First-principles data

* CaPS₃ in R3̄, no. 148, two-dimensional crystal, 4-layer-thick film: SCAN+rVV10 ionization energy 7.1 eV
* HfTiSi₂O₈ (010) in Immm, no. 71, 9.4-Å-thick slab: r2SCAN+rVV10 ionization energy 7.8 eV
* SrOs₂O₆ (101̄1) in P3̄1m, no. 162, 6.8-Å-thick slab: HISS+SOC theoretical band gap 1.0 eV
* Cd2TaN3 in C2/m: DFT (PBEsol) mean distance from Cd to its 6 nearest neighbours 2.433 Å
* Mg2Si in Fm-3m: HSE06 hybrid DFT theoretical widest gap near the Fermi level 0.586 eV, theoretical gap between filled and empty levels 0.586 eV; vs measured: band gap = 0.77 eV (antifluorite, 0 K, indirect)
* BaMgAsF, (100) slab, ~11 Å thick, indexed on the ordered crystal's axes, outermost As replaced by Bi: HISS theoretical band gap 1.0 eV
* CoPtNi2 in I-4m2: rev-vdW-DF2 (remark: doubtful: it includes the strain energy of another functional's geometry) formation energy -0.1 eV/atom
* HfCu2 in P6/mmm, (11-20) surface, 12.7 Å film: optB88-vdW work function 4.6 eV
* La₂MnIr₃P₄ in P4̄m2, no. 115: DFT (PBEsol) density of states within about 0.4 eV of the Fermi level 0.531 states/eV per atom
* Rb₃Li₂I₅ (010) in Immm, no. 71, 12.2-Å-thick slab: HSE06 hybrid DFT theoretical band gap 4.3 eV
* Zn₂SnSi₂O₈ in C2/m, no. 12, neutral Si-site vacancy, supercell size: 26 atoms: vdW-DF2 (remark: doubtful: the moment doesn't fit the electron count, so bands are partly filled on this k-mesh) net spin moment of the cell 3.517 μB, largest spin moment on one atom 0.603 μB
* rocksalt PbSe, Rh atom occupying a Pb lattice site, site fraction 1/16: r2SCAN meta-GGA net spin moment of the cell 0.997 μB, largest spin moment on one atom 0.648 μB
* Hf₂NbAg (110) in P4/mmm, no. 123, 9.5-Å-thick slab: DFT (PBEsol) surface energy 2.0 J/m2
* TaMnIrRh in I4̄m2, no. 119, neutral antisite Mn on the Rh sublattice, pure-element reservoirs, 32-atom supercell: DFT (PBEsol) formation energy 1.1 eV
* Sc3AuAl2, (110) film, about 10 Å thick, with Ga for the outermost Al: r2SCAN meta-GGA density of states within about 0.2 eV of the Fermi level 0.819 states/eV per atom
* CsLi₂Sb (100) in Pmmn, no. 59, 19.1-Å-thick slab: HSE06 hybrid DFT ionization energy 3.7 eV
* NbWMo3 in I4mm, (100) surface, 7.9 Å film: r2SCAN meta-GGA density of states within about 0.2 eV of the Fermi level 0.919 states/eV per atom
* BaTeSe2 in C2/c: DFT (PBEsol) (remark: doubtful: the gap is so narrow that the bands may be crossed or inverted) theoretical smallest direct gap 0.312 eV
* WIr₃ (111) in Pm3̄m, no. 221, 6.7-Å-thick slab: WC density of states within about 0.2 eV of the Fermi level 0.697 states/eV per atom
* Pb₃HfZr₂O₉ in P3m1, no. 156, Bi atom occupying a Pb lattice site (site 3 of 3), site fraction 1/9: HSE06 hybrid DFT (remark: doubtful: it includes the strain energy of another functional's geometry) substitution energy 2.5 eV
* Na₃LaCl₆ (112̄0) in R3̄, no. 148, 3.5-Å-thick slab: HISS electron affinity 2.3 eV
* HfTiS4 in P21: r2SCAN meta-GGA hole mass (harmonic mean over directions) 0.426 m_e
* Ga₆P₅As in P31m, no. 157, S atom occupying a P lattice site (site 2 of 2), site fraction 1/15: N12 (remark: doubtful) substitution energy 0.7 eV
* C in Fd-3m, Cl substituting for C, 1 in 54: PET-OMat-S+D3(BJ) (machine-learned potential) substitution energy 9.4 eV
* HfMoSb in I4/mmm, no. 139, Re atom occupying a Mo lattice site, 25% Re doping: TPSS density of states within about 0.4 eV of the Fermi level 0.465 states/eV per atom
* Ga₄BP₄Sb, (112̄0) slab, ~8 Å thick, indexed on the ordered crystal's axes, outermost P replaced by N: WC electron affinity 4.1 eV
* ZnAs₂ (001) in P4₃2₁2, no. 96, 19.3-Å-thick slab: PBEsol+D3(BJ) ionization energy 4.6 eV
* Li2TiN2 in P-3m1, (11-20) surface, 6.1 Å film: HSE12s theoretical smallest direct gap 2.806 eV
* PbCdSnS₃ (112̄0) in P3m1, no. 156, 8.1-Å-thick slab: sX-LDA theoretical band gap 1.8 eV
* CaCoS₂ in Pmmn, no. 59: TM density of states within about 0.4 eV of the Fermi level 0.465 states/eV per atom
* CoMg₈ in P6̄2m, no. 189: r2SCAN meta-GGA volume 20 Å³/atom
* HfMoSi in P-62m, (10-10) surface, 12.1 Å film: r2SCAN meta-GGA density of states within about 0.2 eV of the Fermi level 0.726 states/eV per atom